Computed values

Within r2SCAN, monoclinic VTiTaHfSi₈ in Cm, #8 (remark: doubtful: it includes the strain energy of another functional's geometry) is found to have an E<sub>mix</sub> (ref. Hf<sub>2</sub>TiVSi<sub>8</sub> and Ta<sub>2</sub>TiVSi<sub>8</sub>, both Cm) of 0.447 meV per atom.